Simulation summary

ωB97M-V//ωB97X-D3(BJ) predicts that the gas-phase dissociation of the weakly bound complex CH$_3$Cl⁻ into CH$_3$ and Cl⁻ (remark: not checked against measurements) has an energy of dissociation at 0 K of 0.16 eV. PBEsol predicts that the polar Pca2₁ phase of ZrO$_2$ with 6.25 cat.% La and 3.12 cat.% Mo (no applied stress, random alloy modelled by one Zr$_{29}$La$_2$MoO$_{64}$ SQS, single-domain, axis convention: 1 the longest axis, 3 parallel to P on the fluorite-referenced branch) (remark: not checked against measurements) has a C11 of 299 GPa, a C22 of 348 GPa, a C33 of 337 GPa, a C23 of 118 GPa, a C13 of 94 GPa and a C12 of 121 GPa. r²SCAN+rVV10 gives Sb_2 on clean TiN(100) (lowest-energy geometry found, no chemical reaction with the support) (remark: this method missed its lab check) an energy released per atom when isolated adatoms aggregate into the cluster (positive if exothermic) of -0.14 eV, a ΔE for detaching one adatom to infinite separation on the surface of -0.28 eV and a binding energy per atom relative to free atoms (positive = bound) of 2.54 eV. r²SCAN+rVV10 in VASP predicts that atomic H adsorbed on amorphous HfO2 with 6.7 OH per nm² (coverage 0.84 per nm²) (remark: not checked against measurements; one small patch, and a learned potential made the glass) has an adsorption energy (negative if bound) of -0.72 eV and an adsorption energy relative to ½ H$_2$ of 1.62 eV. r²SCAN with semicore states predicts that an In atom (bonded to 6 O at 2.07 to 2.56 Å) in amorphous InGaZnO4 of low density (4.75 g/cm³) (defect-free, quenched sample 3) (remark: such values missed their lab check, which had only other elements; a learned potential made the glass; the sign means little, as η is near 1) has a ¹¹⁵In NMR quadrupolar coupling parameter C_Q of -267 MHz. rev-vdW-DF2 predicts that In_4 on clean GaN(10$\bar{1}$0) (non-reacted adsorption configuration) (remark: the same calculation in r2SCAN+rVV10 missed its lab check) has an energy of the heaped or upright form less the flat-lying form of 1.03 eV. harmonic transition-state theory on rev-vdW-DF2 gives CH$_3$CH(CH$_3$)O group transfer from adsorbed Al(CH$_3$CH(CH$_3$)O)(C$_2$H$_5$)$_2$ to the Al-terminated Al$_3$Ti(110) surface leaving adsorbed Al(C$_2$H$_5$)$_2$ (remark: this method missed its lab check on barriers; only an estimate, as no saddle converged; a reactant or product has no intact minimum) a log10 of the reverse rate coefficient in s⁻¹ per surface site at 300 °C, for unit coverages of the reacting species of 8.5. HSE06 on r²SCAN geometries gives Ge (Fd-3m) with As on 3.12% of the Ge sites (1.4×10²¹ cm⁻³) (periodic array of neutral dopants, at the undoped r2SCAN lattice, no spin-orbit coupling, conduction band edge taken at L) (remark: this method missed its lab check) an absorption-edge blueshift of the pristine host in the rigid-band approximation (RBA) at equivalent electron doping of 0.596 eV, an optical mass for the same number of electrons added to the frozen bands of the undoped host of 0.203 m₀ and an unscreened intraband plasma energy ħω_p of the dopant-free host with the Fermi level rigidly shifted to the same electron density of 3.05 eV.